Computed values

formula	space group	method	zz component of the Cs electric-field-gradient tensor in its principal axis system [×10²¹ V/m²]	ηQ(Cs)	Cs NQCC (absolute value) [MHz]	maximum cesium nuclear quadrupole resonance (NQR) frequency [MHz]	zz component of the Y electric-field-gradient tensor in its principal axis system [×10²¹ V/m²]	ηQ(Y)
CsYVBr6	P312	r²SCAN+U+rVV10	-6.23	0.00	0.516	0.111	0.69	0.00